Computed values

formula & symmetry & case & functional & remark & result \\
\hline
KCaF3 fluoroperovskite & Pm-3m & - & PBEsol+D3(BJ) & without LO-TO splitting & highest zone-center phonon 449 cm⁻¹ \\
WMo3S8 & Imm2 & -1.5% uniaxial strain along [100] & GFN1-xTB (tight binding) & - & electron effective mass 0.90 electron masses \\
In8P3As5 & Pm & Pm order with 33% unlike pairs & DFT-r2SCAN & - & volume 27.4 Å³ per atom \\
Ta6CN2 & P-31m & P-31m ordered phase, 33% dissimilar pairs & rSCAN & doubtful: it includes the strain energy of another functional's geometry & formation energy -0.95 eV per atom \\
ordered Na0.8Li0.2F & R-3m & uniaxial [0001] strain of +1% & DFT-PBEsol & - & energy relative to the unstrained cell 0.270 meV/atom; uniaxial stress, positive in tension 0.804 GPa \\
Ti4Pt3NiGe4 & R3m & - & DFT-r2SCAN & - & lattice constant a 4.154 Å; lattice constant c 40.73 Å; density 9.216 g/cm³; mean distance to the nearest neighbour 2.512 Å; shortest distance from Ni to its first shell of neighbours 2.407 Å; longest distance from Ni to its first shell of neighbours 2.515 Å \\
InB7N8 & Cmm2 & 8 GPa & GFN1-xTB (tight binding) & - & volume 8.6 Å³ per atom \\
ZrPt2NiGe4 & Pm & - & PET-OMat-S (machine-learned potential) & - & lowest optical phonon at the zone centre (negative if imaginary) 55.09 cm⁻¹ \\
FeNiB2 & I-4m2 & (110)-plane biaxial strain: -1.5% & DFT-PBEsol & - & density of states within about 0.2 eV of the Fermi level 0.596 states/eV per atom; spin polarisation near the Fermi level -57.34 %; largest spin moment on one atom 0.903 μB; energy relative to the unstrained cell 6.786 meV/atom; mean in-plane stress, positive in tension -9.543 GPa \\
ordered Zr0.5Ti0.5Ge & Amm2 & - & DFT-PBEsol & - & formation energy -0.59 eV per atom \\
TaRu2 & Fd-3m & - & DFT-PBE & - & formation energy -0.05 eV per atom \\
Si2CN & R-3m & - & PET-MAD-S 1.6 (machine-learned potential) & without LO-TO splitting & highest zone-center phonon 676 cm⁻¹ \\